Crystal; Space group; Theory; Result
Ti10VBi5; I422; DFT-r2SCAN; "electrons per atom (filled shells, Ti 3d) 3.0; band centre from the Fermi level (filled shells, Ti 3d) -1.37 eV; electrons per atom (filled shells, V 3d) 3.9; band centre from the Fermi level (filled shells, V 3d) -1.55 eV; electrons per atom (filled shells, Bi 6s) 1.6; band centre from the Fermi level (filled shells, Bi 6s) -12.00 eV"
Sc3AlC3; Pnma; DFT-r2SCAN; "mean Bader charge (Sc) 1.70 e; mean Bader charge (Al) 2.28 e; mean Bader charge (C) -2.46 e"
Sc4W2Si3C3; C2/c; DFT-r2SCAN; "mean Bader charge (Sc) 1.61 e; mean Bader charge (W) 1.02 e; mean Bader charge (Si) -0.95 e; mean Bader charge (C) -1.87 e"
C6H2N2S2; P-1; r²SCAN+rVV10; "energy above hull 402 meV/atom; cohesive energy 5.25 eV/atom; density 1.72 g/cm³"